Task: estimate the SevenNet-0 (machine-learned potential) result for Ti$_{3}$VW$_{2}$ in P4/mmm, no. 123 (remark: not the ground state).
Answer: formation energy -0.12 eV/atom

Task: estimate the HSE result for Zr2VB4 in Immm (+2.4% biaxial strain in the (001) plane).
Answer: density of states within about 0.2 eV of the Fermi level 0.352 states/eV per atom, energy relative to the unstrained cell 13.20 meV/atom and mean in-plane stress, positive in tension 8.096 GPa

Task: estimate the HSE result for monoclinic In2AlGaP2Sb2 in Cm, No. 8 (-2.4% biaxial strain in the (010) plane, other dimensions held) (remark: without LO-TO splitting).
Answer: highest zone-center phonon frequency 396 cm-1

Q: What does GGA-PBEsol give for AsBiGe$_{2}$Te$_{5}$ in Cm, no. 8?
A: The lowest optical phonon at the zone centre (negative if imaginary) is -48.19 cm⁻¹.